bare W(110), Xe atom (bonded to W of the surface) of reacted XeF2 (split into Xe (on W) and 2 × F (on W)), coverage 0.88 per nm²
functional: RPBE ΔSCF on r2SCAN+rVV10 geometries
remark: not checked against measurements; other products may be lower
Xe 3d5/2 binding energy shift relative to Xe bonded to 2 F in gas-phase XeF2, with the work function of the adsorbate-free surface added: -4.53 eV

Si(100)-(2×1), with one F on each dimer atom, Xe atom (no bond to the surface) of reacted XeF2 (split into Xe (with no bond to the surface) and 2 × F (on Si)), coverage 0.85 per nm²
functional: r2SCAN ΔSCF on r2SCAN+rVV10 geometries
remark: not checked against measurements; other products may be lower
EB(Xe 3d5/2) − EB(Xe 3d5/2 of Xe bonded to 2 F in gas-phase XeF2): -4.04 eV
ΔBE_initial(Xe 3d5/2) vs. Xe bonded to 2 F in XeF2(g): -3.04 eV
screening contribution to the Xe 3d5/2 binding energy shift with respect to Xe bound to 2 F atoms in gaseous XeF2: -1.00 eV

hydroxylated monoclinic ZrO2 (-111) facet with 4.5 μ-OH groups per nm², Xe atom (no bond to the surface) of reacted XeF2 (split into Xe (with no bond to the surface) and 2 × F (on Zr)), coverage = 0.75/nm2
functional: HSE06 ΔSCF on r2SCAN+rVV10 geometries
remark: not checked against measurements; other products may be lower
EB(Xe 3d5/2) − EB(Xe 3d5/2 of Xe bonded to 2 F in gas-phase XeF2): -4.76 eV

clean (110) surface of InP, Xe atom (no bond to the surface) of reacted XeF2 (split into Xe (with no bond to the surface), F (on P) and F (on In)), coverage = 0.68/nm2
functional: HSE06 ΔSCF on r2SCAN+rVV10 geometries
remark: not checked against measurements; other products may be lower
EB(Xe 3d5/2) − EB(Xe 3d5/2 of Xe bonded to 2 F in gas-phase XeF2): -4.54 eV

amorphous SiO2 with 4.1 OH groups/nm², Xe atom (in FXe; bonded to F, and to O of the surface) of reacted XeF2 (split into FXe (on O) and F (on Si)), coverage = 0.69/nm2
functional: r2SCAN ΔSCF on r2SCAN+rVV10 geometries
remark: not checked against measurements; one small patch, and a learned potential made the glass; the surface is metastable, as it has a lower form; other products may be lower; less sure, as electrons probably drifted into a level that the hole pulls down
EB(Xe 3d5/2) − EB(Xe 3d5/2 of Xe bonded to 2 F in gas-phase XeF2): -1.36 eV
screening contribution to the Xe 3d5/2 binding energy shift with respect to Xe bound to 2 F atoms in gaseous XeF2: -1.28 eV

clean (100) surface of TiN, Xe atom (bonded to Ti of the surface) of reacted XeF2 (split into Xe (on Ti) and 2 × F (on Ti)), coverage = 0.86/nm2
functional: r2SCAN ΔSCF on r2SCAN+rVV10 geometries
remark: not checked against measurements; other products may be lower; the hole is probably overscreened in this small cell
Xe 3d5/2 binding energy shift relative to Xe bonded to 2 F in gas-phase XeF2, with the work function of the adsorbate-free surface added: -5.50 eV
relaxation contribution to the Xe 3d5/2 chemical shift relative to Xe bonded to 2 F in the free XeF2 molecule, after addition of the adsorbate-free substrate's work function: -1.72 eV

a-Si3N4 surface at coverages of 4.3 nm⁻² for NH2 and 4.3 nm⁻² for NH, Xe atom (no bond to the surface) of reacted XeF2 (split into Xe (with no bond to the surface) and 2 × F (on Si)), coverage = 0.86/nm2
functional: r2SCAN ΔSCF on r2SCAN+rVV10 geometries
remark: not checked against measurements; one small patch, and a learned potential made the glass; the surface is metastable, as it has a lower form; other products may be lower
EB(Xe 3d5/2) − EB(Xe 3d5/2 of Xe bonded to 2 F in gas-phase XeF2): -4.52 eV
ΔBE_initial(Xe 3d5/2) vs. Xe bonded to 2 F in XeF2(g): -3.80 eV
screening contribution to the Xe 3d5/2 binding energy shift with respect to Xe bound to 2 F atoms in gaseous XeF2: -0.72 eV

bare RuAl(110), Xe atom (bonded to Ru of the surface) of reacted XeF2 (split into Xe (on Ru), F (on Al) and F (on Al and Ru)), coverage 1.00 per nm²
functional: RPBE ΔSCF on r2SCAN+rVV10 geometries
remark: not checked against measurements; other products may be lower
Xe 3d5/2 binding energy shift relative to Xe bonded to 2 F in gas-phase XeF2, with the work function of the adsorbate-free surface added: -4.65 eV